DFT results

tetragonal TaAsO<sub>5</sub> in P4/nmm | rMS-RPBEl | calculated band gap: 4.21 eV